PBEsol on HSE06 geometries run on SiO2-covered 4H-SiC(11-20), C vacancy (charge +2; 2.2 Å into the 4H-SiC from the interface; nearest its centre are O at 0.3 Å, Si at 1.9 Å and Si at 1.9 Å) in a stack (remark: atoms' shifts narrowly missed their lab check; one small model of the interface; atoms move off their sites) finished: change in C 1s binding energy on introducing the defect (initial-state model, single-atom value, highest among 3 kinds of site 3.0 Å from the defect centre) = 1.45 eV, defect-induced C 1s BE shift without final-state effects (mean of 3 atoms 3.1 Å from the defect center, lower signed value of the 2 site types there) = 0.74 eV, defect-induced chemical shift of the carbon 1s binding energy (initial state, one atom, higher-valued of 2 environments at 3.1 Å from the defect centre) = 0.95 eV, defect-induced chemical shift of the silicon 2p binding energy (initial state, one atom, lower-valued of 2 environments at 3.1 Å from the defect centre) = 0.87 eV, defect-induced chemical shift of the silicon 2p binding energy (initial state, one atom, higher-valued of 2 environments at 3.1 Å from the defect centre) = 1.02 eV